Simulation summary

When one impact of a neutral 8 eV He atom on bare W(100) (incident along the normal, on a line that passes 0.77 Å from W at the top and 1.23 Å from W 1.5 Å below the top, slab at 0 K) is calculated with r2SCAN molecular dynamics (remark: not checked against measurements; one trajectory, not a mean), the final translational energy E_f of scattered He is 7.64 eV, the E_f/Ei of the scattered He is 95.5 %, the final polar angle of the scattered He atom relative to the surface normal is 59 ° and the total scattering angle of reflected He with respect to the incident beam direction is 121 °.